DFT results

ordered In$_{0.25}$Al$_{0.75}$As$_{0.25}$Sb$_{0.75}$ (P3m1, #156), at the lattice parameters of InGa$_{3}$AsSb$_{3}$ / PET-MAD-S 1.6 (machine-learned potential) / lowest optical-branch frequency at the BZ center (negative for an imaginary mode) 32.41 cm⁻¹